DFT results

Formula  Space group  Method  Remark  Result  experiment
AgBaF$_{11}$Mn$_{3}$Ni  No. 161  r²SCAN  -  largest atom-resolved magnetic moment 4.21 μB; saturation magnetic polarisation J$_{s}$ 0.00 T; ferromagnetic stabilization energy relative to the lowest competing magnetic order -26 meV per magnetic atom  -
CrLu$_{2}$NiO$_{6}$  No. 14  r2SCAN+U  -  largest atom-resolved magnetic moment 1.67 μB; saturation magnetic polarisation J$_{s}$ 0.00 T; ferromagnetic stabilization energy relative to the lowest competing magnetic order -13 meV per magnetic atom  -
Br$_{7}$CrIn  No. 2  r2SCAN+U+rVV10  the magnetic order is undecided  largest atom-resolved magnetic moment 2.92 μB  -
Cu2MoO3  C2/m  r²SCAN  the magnetic order is undecided  largest atom-resolved magnetic moment 0.54 μB; saturation magnetic polarisation J$_{s}$ 0.17 T; absolute spin polarisation at the Fermi level 100 %; ferromagnetic stabilization energy relative to the lowest competing magnetic order 2 meV per magnetic atom  -
As$_{5}$CoFe$_{4}$Li$_{4}$  No. 85  r²SCAN  the magnetic order is undecided  largest atom-resolved magnetic moment 2.77 μB; saturation magnetic polarisation J$_{s}$ 0.00 T; absolute spin polarisation at the Fermi level 0.00 %  -
Mn$_{5}$Sc$_{2}$  No. 1  r²SCAN  -  largest atom-resolved magnetic moment 3.79 μB; saturation magnetic polarisation J$_{s}$ 0.00 T; absolute spin polarisation at the Fermi level 0.00 %; ferromagnetic stabilization energy relative to the lowest competing magnetic order -197 meV per magnetic atom  -
Cr$_{2}$Ge$_{2}$TiZr  No. 11  r²SCAN  -  largest atom-resolved magnetic moment 2.85 μB; saturation magnetic polarisation J$_{s}$ 0.00 T; absolute spin polarisation at the Fermi level 0.00 %; ferromagnetic stabilization energy relative to the lowest competing magnetic order -234 meV per magnetic atom  -
Cs$_{3}$F$_{8}$Re  No. 139  r²SCAN  the magnetic order is undecided  largest atom-resolved magnetic moment 1.09 μB; saturation magnetic polarisation J$_{s}$ 0.09 T; ferromagnetic stabilization energy relative to the lowest competing magnetic order 0.0 meV per magnetic atom  -
Mn2O(PO4)  C2/c  r2SCAN+U  -  largest atom-resolved magnetic moment 4.17 μB; saturation magnetic polarisation J$_{s}$ 0.00 T; ferromagnetic stabilization energy relative to the lowest competing magnetic order -20 meV per magnetic atom  -
L12 Ni3Pt  Pm-3m  r²SCAN  -  largest atom-resolved magnetic moment 0.90 μB; saturation magnetic polarisation J$_{s}$ 0.70 T; absolute spin polarisation at the Fermi level 76 %; ferromagnetic stabilization energy relative to the lowest competing magnetic order 82 meV per magnetic atom  saturation moment per atom = 0.415 μB (Cu3Au type, 0 K, ordered state)
Fe$_{4}$GeLu$_{2}$Si$_{2}$Sn  No. 38  r²SCAN  -  largest atom-resolved magnetic moment 2.64 μB; saturation magnetic polarisation J$_{s}$ 0.71 T; absolute spin polarisation at the Fermi level 24 %; ferromagnetic stabilization energy relative to the lowest competing magnetic order 6.4 meV per magnetic atom  -
Mg13Rh(CN2)14  P-3m1  PBEsol  -  largest atom-resolved magnetic moment 0.47 μB; saturation magnetic polarisation J$_{s}$ 0.02 T; absolute spin polarisation at the Fermi level 82 %; ferromagnetic stabilization energy relative to the lowest competing magnetic order 16 meV per magnetic atom  -
MoO$_{7}$V$_{2}$  No. 2  r2SCAN+U+rVV10  the magnetic order is undecided  largest atom-resolved magnetic moment 0.88 μB; saturation magnetic polarisation J$_{s}$ 0.19 T; absolute spin polarisation at the Fermi level 100 %  -
tetragonal rutile vanadium dioxide  -  r2SCAN+U  the magnetic order is undecided  largest atom-resolved magnetic moment 0.82 μB; saturation magnetic polarisation J$_{s}$ 0.39 T; ferromagnetic stabilization energy relative to the lowest competing magnetic order 0.0 meV per magnetic atom  -
AlFe$_{3}$Ir$_{2}$O$_{9}$  No. 193  r²SCAN  the magnetic order is undecided  largest atom-resolved magnetic moment 3.59 μB; saturation magnetic polarisation J$_{s}$ 0.37 T; ferromagnetic stabilization energy relative to the lowest competing magnetic order -333 meV per magnetic atom  -
CrFe$_{3}$O$_{6}$  No. 8  r2SCAN+U  -  largest atom-resolved magnetic moment 3.90 μB; saturation magnetic polarisation J$_{s}$ 0.21 T; ferromagnetic stabilization energy relative to the lowest competing magnetic order -189.9 meV per magnetic atom  -
HMn4Ti4  I4/mmm, no. 139  r²SCAN  -  largest atom-resolved magnetic moment 2.64 μB; saturation magnetic polarisation J$_{s}$ 0.44 T; absolute spin polarisation at the Fermi level 51 %; ferromagnetic stabilization energy relative to the lowest competing magnetic order 83 meV per magnetic atom  -
FeHMnO$_{3}$  No. 36  r2SCAN+U+rVV10  -  largest atom-resolved magnetic moment 4.19 μB; saturation magnetic polarisation J$_{s}$ 0.00 T; ferromagnetic stabilization energy relative to the lowest competing magnetic order -150 meV per magnetic atom  -
BMo$_{3}$N$_{5}$  No. 2  r²SCAN  -  largest atom-resolved magnetic moment 1.18 μB; saturation magnetic polarisation J$_{s}$ 0.00 T; absolute spin polarisation at the Fermi level 0.00 %  -
Ca4NiO5  Pmmn  r2SCAN+U  the magnetic order is undecided  largest atom-resolved magnetic moment 1.70 μB; saturation magnetic polarisation J$_{s}$ 0.00 T; ferromagnetic stabilization energy relative to the lowest competing magnetic order -4 meV per magnetic atom  -
GdO$_{6}$Sc$_{3}$  No. 176  r²SCAN  -  largest atom-resolved magnetic moment 6.88 μB; saturation magnetic polarisation J$_{s}$ 0.00 T; ferromagnetic stabilization energy relative to the lowest competing magnetic order -1 meV per magnetic atom  -
N$_{2}$O$_{7}$Ru  No. 14  r2SCAN+rVV10  -  largest atom-resolved magnetic moment 0.49 μB; saturation magnetic polarisation J$_{s}$ 0.00 T; ferromagnetic stabilization energy relative to the lowest competing magnetic order -40 meV per magnetic atom  -
Fe$_{4}$NbZr  No. 216  PBEsol  the magnetic order is undecided  largest atom-resolved magnetic moment 1.53 μB; saturation magnetic polarisation J$_{s}$ 0.77 T; absolute spin polarisation at the Fermi level 36 %; ferromagnetic stabilization energy relative to the lowest competing magnetic order 3 meV per magnetic atom  -
Ag$_{2}$HfO$_{5}$Rh  No. 1  r²SCAN  the magnetic order is undecided  largest atom-resolved magnetic moment 0.52 μB; saturation magnetic polarisation J$_{s}$ 0.03 T; absolute spin polarisation at the Fermi level 19 %; ferromagnetic stabilization energy relative to the lowest competing magnetic order -4 meV per magnetic atom  -
Ag$_{4}$CoS$_{3}$  No. 9  r2SCAN+rVV10  -  largest atom-resolved magnetic moment 2.24 μB; saturation magnetic polarisation J$_{s}$ 0.00 T; ferromagnetic stabilization energy relative to the lowest competing magnetic order -54 meV per magnetic atom  -
Cu3HgMnAsO6  C2  r2SCAN+U  -  largest atom-resolved magnetic moment 4.27 μB; saturation magnetic polarisation J$_{s}$ 0.00 T; ferromagnetic stabilization energy relative to the lowest competing magnetic order -1 meV per magnetic atom  -
CmFe$_{2}$  No. 227  r²SCAN  -  largest atom-resolved magnetic moment 7.26 μB; saturation magnetic polarisation J$_{s}$ 0.72 T; absolute spin polarisation at the Fermi level 71 %; ferromagnetic stabilization energy relative to the lowest competing magnetic order -155 meV per magnetic atom  -
CuGaMn$_{6}$N$_{2}$  No. 38  r²SCAN  the magnetic order is undecided  largest atom-resolved magnetic moment 3.29 μB; saturation magnetic polarisation J$_{s}$ 0.64 T; absolute spin polarisation at the Fermi level 15 %; ferromagnetic stabilization energy relative to the lowest competing magnetic order -81 meV per magnetic atom  -
CoN$_{2}$Ta$_{4}$  No. 63  r²SCAN  -  largest atom-resolved magnetic moment 1.04 μB; saturation magnetic polarisation J$_{s}$ 0.00 T; absolute spin polarisation at the Fermi level 0.00 %; ferromagnetic stabilization energy relative to the lowest competing magnetic order -12 meV per magnetic atom  -
copper germanate (CuGeO$_{3}$)  No. 62  r2SCAN+U+rVV10  -  largest atom-resolved magnetic moment 0.70 μB; saturation magnetic polarisation J$_{s}$ 0.00 T; ferromagnetic stabilization energy relative to the lowest competing magnetic order -33 meV per magnetic atom  -
FeMgNiSe$_{4}$Sn  No. 59  r2SCAN+rVV10  -  largest atom-resolved magnetic moment 3.09 μB; saturation magnetic polarisation J$_{s}$ 0.00 T; absolute spin polarisation at the Fermi level 0.00 %; ferromagnetic stabilization energy relative to the lowest competing magnetic order -201 meV per magnetic atom  -
NNi$_{6}$Y$_{3}$  No. 11  r²SCAN  the magnetic order is undecided  largest atom-resolved magnetic moment 0.09 μB; saturation magnetic polarisation J$_{s}$ 0.02 T; absolute spin polarisation at the Fermi level 8 %; ferromagnetic stabilization energy relative to the lowest competing magnetic order 1 meV per magnetic atom  -